First-principles data

[SevenNet-0 (machine-learned potential)] tetragonal WNi₃Ga₂ (space group P4/mmm) (remark: doubtful: it relaxed to a cell whose proportions differ from the given one's by over 8%): c11 = 181.6 GPa, c12 = 186.3 GPa, c13 = 175.2 GPa, c33 = 197.1 GPa, c44 = 91.84 GPa
[HSE06] Mg4BeSe2Te3 (space group Imm2): lowest zone-centre optic mode frequency (negative when imaginary) = 39.19 cm-1
[rVV10] tetragonal Zr₂SiAsTe₂ (space group P-4m2) (remark: without LO-TO splitting): highest phonon wavenumber at q = 0 (without LO–TO splitting) = 318 cm-1
[r²SCAN] tetragonal HfNi₂Si₂ (space group I4/mmm), uniaxially strained by -1% along [001]: ρph(300 K) in the ab plane = 15.50 μΩ-cm, c-axis ρe-ph at 300 K = 8.501 μΩ-cm, electron-phonon mass enhancement parameter λ = 0.312, conduction-electron mean free path at 300 K = 8.661 nm
[HSE06] rhombohedral Ga₅P₂As₂Sb (space group R3m): volume = 23.0 A^3/atom
[SevenNet-l3i5 (machine-learned potential)] tetragonal RbAuSe₂ (space group P4/mbm): bulk elastic modulus = 17 GPa
[r²SCAN] monoclinic TlTeO₃F (space group P2₁/m): mean electronic dielectric constant ε∞ = 3.981, directionally averaged long-wavelength refractive index = 1.995
[r2SCAN+D3(BJ)-ATM] tetragonal HfZr₂TiO₈ (space group P-42m) (remark: doubtful: it includes the strain energy of another functional's geometry): formation energy per atom = -3.67 eV/atom
[r²SCAN] trigonal Sr₂CoZnO₂Se₂ (space group P3m1), uniaxially strained by -1.5% along [11-20] (remark: not the ground state; without LO-TO splitting): highest phonon wavenumber at q = 0 (without LO–TO splitting) = 631 cm-1
[GGA-PBEsol] tetragonal AgO (silver(I,III) oxide) (space group P4₂/mmc): bulk resistivity × MFP, basal plane = 21.07 10⁻¹⁶ Ω m², c-axis resistivity–mean free path product = 12.14 10⁻¹⁶ Ω m²
[HISS] monoclinic SrCa₂Al₂As₄ (space group C2/m): theoretical minimum vertical band gap = 1.563 eV, hole effective mass (harmonic mean over directions) = 0.482 m₀
[r²SCAN] BeCu2BrCl3 (space group Cm), -2.4% biaxial strain in the (010) plane (remark: without LO-TO splitting): highest phonon wavenumber at q = 0 (without LO–TO splitting) = 546 cm-1
[PBEsol on HSE06 bands + SOC] trigonal WSSe (space group P-3m1), -1.6% (0001) biaxial strain (remark: doubtful): hole drift mobility perpendicular to the plane of strain (T = 300 K) = 151.9 cm²/(V s)
[AM05] Ta5Co (space group Cmmm): average DOS within approximately ±0.2 eV of the Fermi level = 0.786 states/eV per atom, electron spin polarization in an energy window around EF = 2.40 %, highest spin moment of any atom = 0.697 Bohr magnetons
[TASK] MgBe4S2Se3 (space group Imm2): theoretical bandgap = 3.85 eV
[GGA-PBEsol] wurtzite cadmium sulphide (space group P6₃mc), ε = +1.5% along [1-100], all other strain components zero: ΔE vs. the undeformed cell = 1.433 meV/atom, uniaxial tensile stress (negative in compression) = 1.266 GPa